We ran r²SCAN on the Σ5 (210)[001] symmetric tilt coincidence-site-lattice boundary in CsCl-type RuAl with Ru occupying the Al site (substituting on the most compressed Al site, one antisite atom per 1.19 nm²) (remark: not checked against measurements) and found that its E_seg relative to a substitutional site in bulk RuAl (negative if bound) is 0.68 eV.